Computed values

crystal, space group, system, method, result
SnCdK2S4, "C2, No. 5", under uniaxial strain of -0.8% in the [010] direction, PBEsol, softest optical mode frequency at q = 0 (negative if unstable) 57.89 cm^-1; average high-frequency dielectric constant 4.718; orientationally averaged refractive index in the long-wavelength limit 2.172
PdNi2Al, P4/mmm, at 7.5 GPa, PBEsol, net spin moment 0.15 μ_B/atom
Sn2AuPd2, "P-3m1, No. 164", -, r2SCAN+SOC, DOS near E_F (about ±0.2 eV) 0.291 states/eV per atom
Cd3BeS2Se2, "R3m, No. 160", -0.5% equibiaxial strain in (10-10), GW (G₀W₀@r2SCAN), calculated minimum direct energy gap 1.957 eV